Calculated properties

Q: What does DFT (PBEsol) give for LaBaNaBr6 (space group #143)?
A: The lowest optical phonon at the zone centre (negative if imaginary) is 51.75 cm⁻¹.

Q: What does SCAN give for ordered ScTe0.5S0.5 (space group #194) ((0001)-plane biaxial strain: -2.4%)?
A: The density of states within about 0.2 eV of the Fermi level is 0.302 states/eV per atom, the energy relative to the unstrained cell is 10.14 meV/atom and the mean in-plane stress, positive in tension is -2.971 GPa.

Task: estimate the r2SCAN meta-GGA result for In2SrBaN2 (space group #74).
Answer: density of states within about 0.4 eV of the Fermi level 0.194 states/eV per atom

Task: estimate the r2SCAN meta-GGA result for AgAuZr2 (space group #65).
Answer: formation energy -0.27 eV/atom

Q: What does HSE06 hybrid DFT give for ScSeO (space group #64)?
A: The formation energy is -2.46 eV/atom.

Q: What does DFT (PBEsol) give for Ga2In2NAs3 (space group #8)?
A: The calculated band gap is 0.00 eV.

Task: estimate the DFT (PBEsol) result for BaPAs (space group #11) (remark: without LO-TO splitting).
Answer: highest zone-center phonon frequency 366 cm-1

Task: estimate the EAM (force field) result for AlAgMg (space group #63).
Answer: bulk modulus 62 GPa

Task: estimate the DFT (PBEsol) result for Cu2Sn3Al (space group #42).
Answer: density of states within about 0.2 eV of the Fermi level 0.369 states/eV per atom

Q: What does DFT (PBEsol) give for Hg7S6Se (space group #160) (remark: without LO-TO splitting)?
A: The highest zone-center phonon frequency is 282 cm-1.

Q: What does DFT (PBEsol) give for Ag2ZnO4 (space group I41/a)?
A: The calculated smallest direct gap is 0.901 eV.

Q: What does BEEF-vdW give for B19 PdTi ((100)-plane biaxial strain: +1.2%) (remark: without LO-TO splitting)?
A: The highest zone-center phonon frequency is 229 cm-1.

Q: What does HSE06 hybrid DFT give for ZrTaIr2 (space group Pm)?
A: The calculated band gap is 0.00 eV.

Q: What does r2SCAN+D4 give for Se2I (space group C2/m) (remark: doubtful: it includes the strain energy of another functional's geometry)?
A: The formation energy is -0.06 eV/atom.

Q: What does DFT (PBEsol) give for ZrSi2C3 (space group Imm2) (-1.2% biaxial strain in the (100) plane) (remark: without LO-TO splitting)?
A: The highest zone-center phonon frequency is 810 cm-1.

Experimentally, CuSbS2 (Pnma) has a smallest direct gap of 1.6 eV (300 K, optical absorption).
Task: estimate the r2SCAN+D3(BJ)-ATM result for chalcostibite copper antimony disulfide.
Answer: calculated smallest direct gap 1.052 eV

Q: What does r2SCAN meta-GGA give for Lu2C3N6 (space group #155) ((10-10)-plane biaxial strain: +0.75%)?
A: The lowest optical phonon at the zone centre (negative if imaginary) is 76.22 cm⁻¹, the mean electronic relative permittivity is 3.660 and the long-wavelength refractive index (mean over directions) is 1.913.

Task: estimate the TM result for W2V (space group #139).
Answer: calculated band gap 0.00 eV

Task: estimate the PET-MAD-S 1.6 (machine-learned potential) result for Zn3Hg2S3Te2 (space group #160) (remark: without LO-TO splitting).
Answer: highest zone-center phonon frequency 319 cm-1

Task: estimate the r2SCAN meta-GGA result for GaZn3ScO6 (space group #160).
Answer: lattice constant a 3.256 Å, lattice constant c 41.27 Å, density 5.348 g/cm³ and mean distance to the nearest neighbour 1.965 Å

Q: What does HSE06 hybrid DFT give for Heusler InCu2Sc (space group #225) ((001)-plane biaxial strain: +2%)?
A: The calculated band gap is 0.00 eV.

Task: estimate the PET-MAD-S 1.6 (machine-learned potential) result for ordered Mg0.25Zn0.75S (space group #215) ((001)-plane biaxial strain: -4.5%).
Answer: volume 19.5 Å³/atom

Task: estimate the rVV10 result for Mo3WS12 (space group P4).
Answer: hole mass (harmonic mean over directions) 1.372 m_e, shear modulus (Hill average) 16.43 GPa, Young's modulus (Hill average) 42.86 GPa, highest zone-centre vibration of the computed cell 532.8 cm⁻¹ and Poisson's ratio (Hill average) 0.304

Task: estimate the DFT-LDA result for CdRb2GeS4 (space group #82).
Answer: mean electron effective mass 0.32 m_e